DFT results

Formula, Symmetry, Case, Functional, Remark, Result
CoRuNi2, Pm, -, BEEF-vdW, doubtful: it includes the strain energy of another functional's geometry, heat of formation 0.13 eV per atom
Au3CoZr2, P4mm, fixed Zr2PdAu3 cell, PBEsol+DMFT, -, calculated electronic band gap 0.00 eV
Ga4CuIr3La2, P-4m2, ε_biax = +1% in the (110) plane, HSEsol, -, calculated electronic band gap 0.00 eV
RhCaO, P42/mmc, fixed CaRhN cell, r2SCAN, -, DOS within ~0.2 eV of E_F 0.581 states/eV per atom
Ga3In5Se7S, P3m1, -, LDA, -, calculated minimum direct band gap 0.389 eV
Ni7Nb, P-6m2, -, PBEsol, -, mean atomic volume 11.1 Å³/atom
CsCuAs, C2/m, -, r2SCAN, -, cell length a 14.09 Å; cell parameter along the b axis 4.168 Å; lattice parameter c 6.750 Å; crystal density 4.781 g/cc; lattice parameter β (conventional cell) 107.9 °
W2Mo2S2Te5Se, Cm, "+3% biaxial strain in the (001) plane, other dimensions held", r2SCAN+D3(BJ), -, harmonic average of the effective mass of holes over crystal directions 1.234 m0; energy difference ΔE with respect to the unstrained lattice 23.20 meV/atom; mean biaxial stress (tension positive) 5.098 GPa
AlB2N2P, P3m1, at a pressure of 4 GPa, ωB97X, -, calculated minimum direct band gap 6.734 eV
Hg5Mg3S8, R3m, at a pressure of 1 GPa, PBEsol, -, harmonic average of the effective mass of holes over crystal directions 0.246 m0
Rh3IrMo8Nb4, Cm, ε_biax = +3% in the (001) plane, r2SCAN, -, DOS within ~0.4 eV of E_F 1.047 states/eV per atom; energy difference ΔE with respect to the unstrained lattice 42.20 meV/atom; mean biaxial stress (tension positive) 13.39 GPa
Mg2Pb2SSe3, P3m1, fixed Pb2Cd2SSe3 cell, HSE06, -, calculated minimum direct band gap 2.325 eV; harmonic average of the effective mass of holes over crystal directions 0.612 m0
Sc6Bi2SbTe3, C2/m, -, r2SCAN+SOC, -, DOS within ~0.4 eV of E_F 0.578 states/eV per atom
IrLa6O12, R-3, "+3% (0001) biaxial strain, out-of-plane dimension fixed", mBEEF, -, highest spin magnetic moment among all atomic sites 1.592 μ_B
ZnLaGe, P63/mmc, -, r2SCAN, -, compression modulus 77 GPa
CdRb2GeSe4, I-4, +4.5% shear deformation between [100] and [001], GW (G0W0@r2SCAN), -, calculated minimum direct band gap 2.986 eV
CsCrO2, Fd-3m, -, LDA, -, DOS within ~0.2 eV of E_F 0.490 states/eV per atom; spin polarisation of the electronic states near the Fermi level 92.78 %; highest spin magnetic moment among all atomic sites 2.706 μ_B
MnCu2Pt2, R-3m, fixed Pt2Cu2Al cell, PBEsol, -, net magnetization 0.73 μB/atom
SnGeSeTe, Pmmm, at a pressure of 2 GPa, r2SCAN, -, cell length a 5.949 Å; cell parameter along the b axis 5.954 Å; lattice parameter c 5.956 Å; crystal density 6.264 g/cc; mean nearest-neighbour distance 2.975 Å
PdHF6, C2/m, "+1.5% (001) biaxial strain, out-of-plane dimension fixed", optB88-vdW, "doubtful: the average over energy may be far from the value at the Fermi level itself, and can even change the other way", DOS within ~0.2 eV of E_F 0.784 states/eV per atom
Rb2MgH4, I4/mmm, -, r2SCAN, -, heat of formation -0.33 eV per atom
GaAlFe2K2H12, C2, -, MN12-L, -, calculated electronic band gap 1.50 eV
Ag2InSbSe4, I-4m2, -0.5% biaxial strain in the (001) plane, r2SCAN, -, calculated electronic band gap 0.00 eV
Ni4BGe, P4/mmm, -, PET-OMat-S (machine-learned potential), -, second-order elastic constant C44 32.90 GPa; VRH Poisson's ratio 0.389; longitudinal wave speed c_L in a polycrystal 5.573 km s⁻¹; polycrystalline transverse sound velocity 2.378 km s⁻¹; Debye temperature from elastic constants 354.8 K